Computed values

HISS run on Ti substituting for In near the a-HfO2/a-In2O3 interface, 3.0 Å into the amorphous In2O3 from interface 1 (remark: one site in one model; a metastable level in HSE06; the same calculation in HSE06 missed its lab check) finished: +2/+1 CTL referenced to the VBM of amorphous In2O3 = 1.30 eV
r2SCAN+rVV10//rev-vdW-DF2 run on CH2NH on the Al-terminated (110) surface of Al3Ti (remark: the same calculation in rev-vdW-DF2 missed its lab check) finished: adsorption energy (negative values indicate binding) = -1.67 eV, formation energy (gas-phase references: CH4, NH3, H2) = 1.01 eV